formula & functional & result \\
\hline
Si0.5Ge0.5 contacted by amorphous Ti0.50(Si,Ge)0.50 (wide sample 6) with the Si atom at site 1 of plane 4 (first neighbours: 1 Ge, 3 Si) replaced by Sb & a tunnelling model on r2SCAN (VASP, relaxed) & base-10 logarithm of the contact resistivity in Ω·cm² -9.26 \\
Al(OH) insertion into H3Si-NH2 & OrbMol (a learned potential, on PBE0 structures) & BE of the complex 27.39 kJ mol⁻¹; insertion barrier ΔE‡ 75.34 kJ mol⁻¹; energy of reaction -107.42 kJ mol⁻¹ \\
oxygen adsorbed on a Pd bilayer on Nb(110) at a strain of +2% & BEEF-vdW (Quantum ESPRESSO, free layers: 2, layers: 4) & E_ads(O) at 1/4 ML -1.13 eV; differential Ead of O (θ from 1/4 to 1/2 ML) -0.727 eV; oxygen adsorption energy for the coverage step from 1/2 to 1 ML 0.206 eV \\
Ga hopping along Si³⁺-Si³⁺-O at a Si(001)/SiO2 interface, model B (entry 2: Si-Si 2.26 Å, Si-O-Si 125°) & PET-MAD (a learned potential) & formation energy with respect to the atom in crystalline silicon 0.984 eV; energy change ΔE of the diffusion jump 1.49 eV \\
O/Pt(111) (30 L O2 at 400 K) & kinetic Monte Carlo on BEEF-vdW (VASP) & oxygen surface coverage 0.005 ML \\
Al jump along the O-Si⁴⁺-O unit at site 32, with Si-O-Si bond angles of 157° and 152°, in model B of the SiO2/Si(001) interface & PET-MAD (a learned potential) & formation energy with respect to the atom in crystalline silicon 2.89 eV; energy change ΔE of the diffusion jump -0.0331 eV \\
B diffusion jump across site 1 along the 123° Si3+–O–Si4+ linkage in Si(001)/SiO2 interface model B with a net charge of +1 & PET-MAD (a learned potential) & formation energy referenced to the atom in crystalline Si and the host in the same charge state 2.86 eV; energy change ΔE of the diffusion jump -0.939 eV \\
Σ5(310) boundary in a bicrystal of copper & PET-MAD (a learned potential, grain ang: 20, relaxed ang: 15) & interfacial energy of the grain boundary 0.947 J/m^2; excess volume per unit area 0.307 angstrom \\
O-Si(IV)-SiH2 migration pathway for oxygen at the SiO2/Si(110) interface (SiH2 on the O site, model D, around 2, Si-O-Si = 115°, 130°) & HSE06 hybrid DFT & energy change ΔE of the diffusion jump -5.82 eV; migration energy 0.518 eV \\
oxygen on two atomic layers of cobalt supported on the (111) face of nickel & the mean of r2SCAN and BEEF-vdW & E_ads(O) at 1/4 ML -2.57 eV; change in surface work function upon adsorption of 1/4 ML 0.63 eV; energy to exchange the top two layers with adsorbed oxygen 0.00 eV per atom \\
substitutional As on Si site 7 (5 Ti and 3 Si neighbors) in the film of the amorphous Ti0.50Si0.50/Si contact (sample 11) & r2SCAN (our DFT code, on VASP's structure) & segregation energy relative to the bulk -0.452 eV; shift in the Schottky barrier for electrons 0.00322 eV \\
substitutional Se on Si site 5, coordinated by 4 Ti and 2 Si, in atomic layer 1 of the Si0.5Ge0.5/amorphous Ti0.50(Si,Ge)0.50 interface (wide sample 4) & r2SCAN (VASP, relaxed) & segregation energy relative to the bulk -1.70 eV; shift in the Schottky barrier for electrons 0.0208 eV; volume expansion caused by the dopant 8.79 Å3 \\
lead hopping along O-Si⁴⁺-O at the +5.2%-strained Si(001)/SiO2 interface (model A, around site 8, Si-O-Si bond angles of 134° and 125°) & HSE06 hybrid DFT & formation energy with respect to the atom in crystalline silicon 2.64 eV; energy change ΔE of the diffusion jump -0.582 eV \\
S for Si in the film (site 1, with 2 Ge and 2 Si as neighbours) at a contact of amorphous Ti0.50(Si,Ge)0.50 on Si0.5Ge0.5, sample 11 & PET-MAD (a learned potential, unrelaxed) & segregation energy relative to the bulk -1.81 eV \\
Ru (10-12) GB (model 2) interstitially co-doped with S (site 1) and O (site 3) & PET-MAD (a learned potential) & ΔE_seg per defect -1.66 eV; interfacial energy of the grain boundary 0.135 J/m^2; excess volume per unit area 0.411 angstrom \\
S_Si at the a-Ti0.50Si0.50/Si contact (sample 11, plane 1, site 3, neighbours: 6 Ti, 2 Si) & a tunnelling model on r2SCAN (VASP, relaxed) & base-10 logarithm of the contact resistivity in Ω·cm² -9.10 \\
N migration along the Si⁰-Si²⁺-O path at the Si(001)/SiO2 interface under -4.5% strain (model B, entry 35, Si-Si bond length 2.42 Å, Si-O-Si bond angle 145°) & PET-MAD (a learned potential) & energy change ΔE of the diffusion jump 4.23 eV; migration energy 5.27 eV \\
Σ13(510) grain boundary in Cu with S in hole 1 and its tight atom taken out, in a 2-fold cell & PET-MAD (a learned potential) & ΔE_seg per defect -0.771 eV; excess volume per unit area 0.472 angstrom \\
Sb diffusion jump across site 19 along the 143° Si3+–O–Si4+ linkage in model A of the (110) Si/SiO2 interface at a strain of -1.2% & PET-MAD (a learned potential) & formation energy with respect to the atom in crystalline silicon 4.66 eV; energy change ΔE of the diffusion jump -1.97 eV; migration energy 0.0564 eV \\
Ga substituting for Ge in plane 5 (site 8, 1 Ge and 3 Si neighbors) at the a-Ti0.50(Si,Ge)0.50/Si0.5Ge0.5 interface, wide sample 3 & a tunnelling model on r2SCAN (VASP, relaxed) & base-10 logarithm of the contact resistivity in Ω·cm² -9.28 \\
(11-21) grain boundary in ruthenium with one boron atom in each of interstices 1, 2 and 3 & PET-MAD (a learned potential) & ΔE_seg per defect -1.09 eV; excess volume per unit area 1.02 angstrom \\
(10-13) grain boundary in ruthenium with carbon occupying interstitial position 1 & r2SCAN meta-GGA & ΔE_seg per defect -1.16 eV; interfacial energy of the grain boundary -0.0434 J/m^2; excess volume per unit area 0.273 angstrom; RA product 0.386 fΩ m² \\
Mo/Ru/Os(0001) surface (one Mo layer) with adsorbed oxygen & PET-MAD (a learned potential) & E_ads(O) at 1/4 ML -5.44 eV; differential Ead of O (θ from 1/4 to 1/2 ML) -4.97 eV; oxygen adsorption energy for the coverage step from 1/2 to 1 ML -4.64 eV; ω⊥ of adsorbed O at θ = 1/4 ML 525 cm⁻¹ \\
Sn_Si at the a-Zr0.50Si0.50/Si contact (sample 2, plane 2, site 2, neighbours: 1 Zr, 4 Si) & r2SCAN meta-GGA & volume expansion caused by the dopant 8.82 Å3; residual energy after dopant removal 0.0024 eV; size of the volume change retained after the dopant is taken out 0.20 Å3 \\